compound; space group; case; theory; remark; result
Al2CaN2O; Cmc21; -; hybrid DFT (HSE06); -; formation enthalpy -1.89 eV/atom
Mo3C2; Cmcm; (011) surface; DFT (r2SCAN); -; surface energy per unit area 2.29 J/m²
Ho2Ti2O7; Fd-3m; ion: H, by: interstitial, directions: 3; HSE06 (on a learned potential's structures, which DFT didn't relax again where its forces were small, with any size correction from that potential's own relaxations, and in HSE06's lattice); -; HSE06-calculated migration energy E_m for 3D diffusion of H_i 0.45 eV
Gd3Cu2Al3O12; Ia-3d; -; r2SCAN+U; the magnetic order is undecided; "largest local moment 6.88 μB; saturation magnetization 0.00 T; energy of the lowest non-ferromagnetic order relative to the ferromagnetic state -13 meV per magnetic atom"
(010) Ga5In7Sn3Zr5 surface; F222; -; DFT (LDA); -; surface energy per unit area 1.24 J/m²
CaThGe3O9; R-3; -; DFT (r2SCAN); -; magnetic moment 0.00 μB per atom
Pd5ScSi; P4/mmm; -; DFT (r2SCAN); -; "density 9.29 g/cm³; decomposition energy ΔE_d (compound minus competing phases) -43 meV per atom; cohesion energy 5.01 eV/atom; density of states at the Fermi level 0.16 per eV per atom"
Pd3Tl; Pmm2; -; DFT (r2SCAN); -; "density 13.08 g/cm³; decomposition energy ΔE_d (compound minus competing phases) 44 meV per atom; cohesion energy 3.80 eV/atom; density of states at the Fermi level 0.48 per eV per atom"
B2BaLa2N2OPt2; I4/mmm; -; a learned potential, on a structure that the potential relaxed and DFT didn't; -; "volume of the MLFF-optimized structure without DFT optimization 15.51 Å3/atom; energy of formation ΔE_f from a machine-learned interatomic potential at the geometry optimized with that potential rather than DFT -1.475 eV/atom; MLIP energy above competing phases (MLIP-relaxed structure, no DFT relaxation) 100 meV per atom"
C2ScTa; I41/amd; -; DFT (r2SCAN); -; formation enthalpy -0.80 eV/atom
B8Cd2Ga2Ti7; Pmn21; -; DFT (r2SCAN); -; volume per atom 12.2 Å3/atom
Sn3WO6; R3; -; rev-vdW-DF2; -; theoretical VBM–CBM gap 1.44 eV
N3Nb2Ta; P-6m2; -; DFT (r2SCAN); -; formation enthalpy -1.33 eV/atom
GaRu4Sc4; I4mm; -; DFT (r2SCAN); -; bulk modulus K 148 GPa
In2N7Ti6; R-3m; -; DFT (r2SCAN); -; "density 5.94 g/cm³; decomposition energy ΔE_d (compound minus competing phases) 99 meV per atom; cohesion energy 5.92 eV/atom; density of states at the Fermi level 0.34 per eV per atom"
cubic perovskite SrNbO3; Pm-3m; temperature: 1600; PET-MAD corrected by r2SCAN, by heating in classical dynamics; -; first structural phase transition temperature (change in average-structure symmetry, MD with a DFT-corrected MLIP) 150 K